PBEsol on rescaled r2SCAN geometries run on Mo (Im-3m, No. 229), Al_Mo + N_i defect complex, 108-site supercell, 1.83 Å apart, sharing 4 host neighbours, N beside 5 Mo (remark: not checked against measurements; the interaction reaches far, so further shells and periodic images may matter) finished: binding energy (positive for attraction) = 0.641 eV
HSE06+rVV10 on r2SCAN+rVV10 geometries run on one Rh atom adsorbed on 2% biaxially tensile-strained free-standing monolayer h-BN with a single B vacancy (remark: the same calculation in r2SCAN+rVV10 missed its lab check) finished: depth of the deepest binding site below the free-atom energy (positive if bound) = 8.44 eV, energy at the penetration transition state, referenced to the free atom = -6.27 eV, energy relative to an adatom on the pristine sheet at its deepest site = -7.35 eV, energy relative to an adatom on the pristine sheet at the transition state for passing through = -5.18 eV